Computed values

When the Pd_Al defect in aluminum nitride (AlN) (charge +2, spin 1/2, about Cs symmetry, nucleus: Al with 4 N at 1.87 to 1.96 Å, 3.21 Å from the atom with the most spin, mean of 2 alike) is calculated with hybrid DFT (HSE06) (remark: the isotropic part lacks core polarization), the isotropic ²⁷Al hyperfine coupling a is 4.09 MHz and the axial ²⁷Al hyperfine coupling b (A∥ = a + 2b) is 0.64 MHz.

When the Pb_Al defect in α-aluminium oxide (R-3c) (charge 0, spin 1/2, about C3 symmetry, nucleus: Al with 6 O at 1.88 to 1.96 Å, 2.96 Å from the atom with the most spin) is calculated with DD-PBE0 on HSE06 geometries (remark: the isotropic part lacks core polarization), the isotropic ²⁷Al hyperfine coupling a is -2.71 MHz and the axial ²⁷Al hyperfine coupling b (A∥ = a + 2b) is 0.38 MHz.